With optB88-vdW on rev-vdW-DF2 geometries, we obtain for an ordered monolayer of the carboxylic acid C7H6O2 (R-COOH → RCOO* + H*, R = phenyl, H* on a surface anion) on (1̄11) face of bare monoclinic HfO₂ (remark: not checked against measurements; a small difference, which magnifies errors) a ΔE per added molecule (2.29 → 4.58 molecules/nm², ΔE < 0 favorable) of -2.3 eV.
With rev-vdW-DF2//r²SCAN+rVV10, we obtain for an inhibitor layer of diethyl disulfide (bound by Et2S2 → 2 C2H5S*) on bare tungsten(110) (supercell area of 1.48 nm²) (remark: r2SCAN+rVV10 missed its lab check on layers' densities and losses) a stepwise reaction energy per added molecule for a coverage increase from 0 to 0.7 molecules/nm² of -5.04 eV, a stepwise reaction energy per added molecule for a coverage increase from 0.7 to 1.3 molecules/nm² of -4.96 eV, a stepwise reaction energy per added molecule for a coverage increase from 1.3 to 2 molecules/nm² of -4.84 eV, a stepwise reaction energy per added molecule for a coverage increase from 2 to 2.7 molecules/nm² of -3.79 eV and a stepwise reaction energy per added molecule for a coverage increase from 2.7 to 3.4 molecules/nm² of -2.49 eV.
With r²SCAN+rVV10, we obtain for an inhibitor layer of 1-octanethiol (bound by OctSH → C8H17S* + ½ H2) on bare Mo(110) (1.54 nm² cell) (remark: this method missed its lab check on layers' densities and losses) a stepwise reaction energy per added molecule for a coverage increase from 0 to 0.7 molecules/nm² of -3.51 eV, a stepwise reaction energy per added molecule for a coverage increase from 0.7 to 1.3 molecules/nm² of -3.53 eV, a stepwise reaction energy per added molecule for a coverage increase from 1.3 to 2 molecules/nm² of -3.13 eV, a stepwise reaction energy per added molecule for a coverage increase from 2 to 2.6 molecules/nm² of -2.82 eV, a stepwise reaction energy per added molecule for a coverage increase from 2.6 to 3.3 molecules/nm² of -2.84 eV and a stepwise reaction energy per added molecule for a coverage increase from 3.3 to 3.9 molecules/nm² of -3.47 eV.
With optB88-vdW on rev-vdW-DF2 geometries, we obtain for an ordered monolayer of the amine C18H39N (R-NH2 → RNH2*, R = octadecyl) on clean TiN(100) (remark: not checked against measurements; a small difference, which magnifies errors) a ΔE per added molecule (3.20 → 3.74 molecules/nm², ΔE < 0 favorable) of -2.8 eV and a ΔE per added molecule (3.74 → 4.48 molecules/nm², ΔE < 0 favorable) of -2.9 eV.
With rev-vdW-DF2, we obtain for an ordered monolayer of the thiol C11H24S (R-SH → RS* + ½ H2, R = undecyl) on bare Cu(100) (remark: not checked against measurements; without the metal adatoms that real thiolates bind; a small difference, which magnifies errors) a ΔE per added molecule (3.94 → 4.51 molecules/nm², ΔE < 0 favorable) of -2.1 eV and a ΔE per added molecule (4.51 → 5.26 molecules/nm², ΔE < 0 favorable) of -2.4 eV.
Calculations on an inhibitor layer of 1,2,4-triazole (bound by triazole + OH* → C2H2N3* + H2O) on model SiOCH: methylated a-SiO₂, 2.8 Si-CH₃ nm⁻², 1.4 OH nm⁻² (supercell area of 1.45 nm²) with r²SCAN+rVV10 (remark: this method missed its lab check on layers' densities and losses; another form might fill its gaps; one patch of a glass that a learned potential made; the slab may have a lower form; this layer may not form) yield a stepwise reaction energy per added molecule for a coverage increase from 0 to 0.7 molecules/nm² of 0.35 eV and a stepwise reaction energy per added molecule for a coverage increase from 0.7 to 1.4 molecules/nm² of 1.58 eV.
Calculations on an ordered monolayer of the carboxylic acid C19H38O2 (R-COOH → RCOO* + H*, R = octadecyl, H* on a surface anion) on bare (0001)-oriented α-Al₂O₃ substrate with rev-vdW-DF2 (remark: not checked against measurements; a small difference, which magnifies errors) yield a ΔE per added molecule (3.41 → 5.11 molecules/nm², ΔE < 0 favorable) of -3.0 eV.
With rev-vdW-DF2, we obtain for an ordered monolayer of the phosphonic acid C18H39O3P (R-PO(OH)2 → RPO3H* + H*, R = octadecyl, H* on a surface anion) on bare wurtzite ZnO(10-10) (remark: not checked against measurements; a small difference, which magnifies errors; at one density or more, a proton has passed between the heads, so the equation gives their average form) a ΔE per added molecule (2.98 → 3.98 molecules/nm², ΔE < 0 favorable) of -3.7 eV.
Calculations on an inhibitor layer of 3-hexyne (bound by hexyne → C6H9* + ½ H2) on bare platinum(111) (supercell area of 1.67 nm²) with rev-vdW-DF2//r²SCAN+rVV10 (remark: r2SCAN+rVV10 missed its lab check on layers' densities and losses) yield a stepwise reaction energy per added molecule for a coverage increase from 0 to 0.6 molecules/nm² of -2.52 eV, a stepwise reaction energy per added molecule for a coverage increase from 0.6 to 1.2 molecules/nm² of -2.36 eV, a stepwise reaction energy per added molecule for a coverage increase from 1.2 to 1.8 molecules/nm² of -2.14 eV, a stepwise reaction energy per added molecule for a coverage increase from 1.8 to 2.4 molecules/nm² of -1.74 eV, a stepwise reaction energy per added molecule for a coverage increase from 2.4 to 3 molecules/nm² of -0.90 eV and a stepwise reaction energy per added molecule for a coverage increase from 3 to 3.6 molecules/nm² of 0.58 eV.
Calculations on an ordered monolayer of the thiol C2H6S (R-SH → RS* + H*, R = ethyl, H* on a surface anion) on (1̄11) face of bare monoclinic ZrO₂ with rev-vdW-DF2 (remark: not checked against measurements; a small difference, which magnifies errors; at one density or more, protons moved, so the layer isn't quite the equation's product) yield a ΔE per added molecule (2.25 → 4.51 molecules/nm², ΔE < 0 favorable) of -0.9 eV.
Calculations on an inhibitor layer of butanal (bound by butanal → C4H8O*) on amorphous MoO3 with 4.1 OH per nm² (a model of molybdenum's native oxide) (1.46 nm² cell) with optB88-vdW//r²SCAN+rVV10 (remark: r2SCAN+rVV10 missed its lab check on layers' densities and losses; one patch of a glass that a learned potential made; some protons have moved; this layer may not form) yield a stepwise reaction energy per added molecule for a coverage increase from 0 to 0.7 molecules/nm² of -0.66 eV, a stepwise reaction energy per added molecule for a coverage increase from 0.7 to 1.4 molecules/nm² of -1.07 eV, a stepwise reaction energy per added molecule for a coverage increase from 1.4 to 2 molecules/nm² of -0.88 eV, a stepwise reaction energy per added molecule for a coverage increase from 2 to 2.7 molecules/nm² of -0.43 eV, a stepwise reaction energy per added molecule for a coverage increase from 2.7 to 3.4 molecules/nm² of -0.55 eV and a stepwise reaction energy per added molecule for a coverage increase from 3.4 to 4.1 molecules/nm² of -0.48 eV.
Calculations on an inhibitor layer of butanethiol (bound by BuSH + NH2* → C4H9S* + NH3) on Si(100)-(2×1) with one Si–NH₂ and one Si–H per dimer and all Si–NH₂ sites along the same edge of the row (supercell area of 1.18 nm²) with optB88-vdW//r²SCAN+rVV10 (remark: r2SCAN+rVV10 missed its lab check on layers' densities and losses; this layer may not form) yield a stepwise reaction energy per added molecule for a coverage increase from 0 to 0.8 molecules/nm² of -0.74 eV, a stepwise reaction energy per added molecule for a coverage increase from 0.8 to 1.7 molecules/nm² of -0.78 eV, a stepwise reaction energy per added molecule for a coverage increase from 1.7 to 2.5 molecules/nm² of -0.68 eV and a stepwise reaction energy per added molecule for a coverage increase from 2.5 to 3.4 molecules/nm² of -0.60 eV.
Calculations on an inhibitor layer of ethanol (bound by EtOH + OH* → C2H5O* + H2O) on amorphous WO3 with 4.1 OH per nm² (a model of tungsten's native oxide) (1.46 nm² cell) with r²SCAN+rVV10 (remark: this method missed its lab check on layers' densities and losses; one patch of a glass that a learned potential made; this layer may not form) yield a stepwise reaction energy per added molecule for a coverage increase from 0 to 0.7 molecules/nm² of -0.39 eV, a stepwise reaction energy per added molecule for a coverage increase from 0.7 to 1.4 molecules/nm² of -0.38 eV, a stepwise reaction energy per added molecule for a coverage increase from 1.4 to 2 molecules/nm² of -0.20 eV and a stepwise reaction energy per added molecule for a coverage increase from 2 to 2.7 molecules/nm² of -0.16 eV.
Calculations on an inhibitor layer of butanethiol (bound by BuSH → C4H9S* + H*) on bare CoSi2(111), ending in a Si-Co-Si trilayer (1.10 nm² cell) with r²SCAN+rVV10 (remark: this method missed its lab check on layers' densities and losses) yield a stepwise reaction energy per added molecule for a coverage increase from 0 to 0.9 molecules/nm² of -2.46 eV, a stepwise reaction energy per added molecule for a coverage increase from 0.9 to 1.8 molecules/nm² of -2.39 eV, a stepwise reaction energy per added molecule for a coverage increase from 1.8 to 2.7 molecules/nm² of -2.32 eV, a stepwise reaction energy per added molecule for a coverage increase from 2.7 to 3.6 molecules/nm² of -1.83 eV and a stepwise reaction energy per added molecule for a coverage increase from 3.6 to 4.6 molecules/nm² of -1.25 eV.
Calculations on an ordered monolayer of the amine C10H6F17N (R-NH2 → RNH2*, R = 1H,1H,2H,2H-perfluorodecyl) on bare (101) surface of anatase TiO₂ with r²SCAN+rVV10 on rev-vdW-DF2 geometries (remark: not checked against measurements; a small difference, which magnifies errors) yield a ΔE per added molecule (2.07 → 2.58 molecules/nm², ΔE < 0 favorable) of -2.2 eV and a ΔE per added molecule (2.58 → 3.45 molecules/nm², ΔE < 0 favorable) of -1.7 eV.
With RPBE//r²SCAN+rVV10, we obtain for an inhibitor layer of C6H6 (bound by C6H6 → C6H6*) on bare ruthenium(0001) (supercell area of 1.57 nm²) (remark: r2SCAN+rVV10 missed its lab check on layers' densities and losses) a stepwise reaction energy per added molecule for a coverage increase from 0 to 0.6 molecules/nm² of -0.66 eV, a stepwise reaction energy per added molecule for a coverage increase from 0.6 to 1.3 molecules/nm² of -0.33 eV, a stepwise reaction energy per added molecule for a coverage increase from 1.3 to 1.9 molecules/nm² of -0.03 eV and a stepwise reaction energy per added molecule for a coverage increase from 1.9 to 2.5 molecules/nm² of 0.52 eV.
Calculations on an inhibitor layer of (dimethylamino)trimethylsilane (bound by SiMe3(NMe2) + H* → SiC3H9* + C2H7N) on OH/NH-covered β-Si₃N₄(0001), with 6.0 OH nm⁻² and 6.0 NH nm⁻² (supercell area of 1.50 nm²) with ωB97M-V//r²SCAN+rVV10 (remark: r2SCAN+rVV10 missed its lab check on layers' densities and losses; the slab has a lower form) yield a stepwise reaction energy per added molecule for a coverage increase from 0 to 0.7 molecules/nm² of -1.07 eV, a stepwise reaction energy per added molecule for a coverage increase from 0.7 to 1.3 molecules/nm² of -1.11 eV, a stepwise reaction energy per added molecule for a coverage increase from 1.3 to 2 molecules/nm² of -1.14 eV and a stepwise reaction energy per added molecule for a coverage increase from 2 to 2.7 molecules/nm² of -0.24 eV.
With HSE06-D3(BJ)//r²SCAN+rVV10, we obtain for an inhibitor layer of pyridine (bound by pyridine → pyridine*) on amorphous Ta₂O₅ with 4.7 OH/nm² (supercell area of 1.27 nm²) (remark: r2SCAN+rVV10 missed its lab check on layers' densities and losses; one patch of a glass that a learned potential made; the slab has a lower form) a stepwise reaction energy per added molecule for a coverage increase from 0 to 0.8 molecules/nm² of -1.55 eV.
Calculations on an inhibitor layer of butanal (bound by butanal → C4H7O* + H*) on bare C54-TiSi2(001) (1.57 nm² cell) with optB88-vdW//r²SCAN+rVV10 (remark: r2SCAN+rVV10 missed its lab check on layers' densities and losses; its electronic state is in doubt; the slab has a lower form) yield a stepwise reaction energy per added molecule for a coverage increase from 0 to 0.6 molecules/nm² of -1.85 eV and a stepwise reaction energy per added molecule for a coverage increase from 0.6 to 1.3 molecules/nm² of -2.15 eV.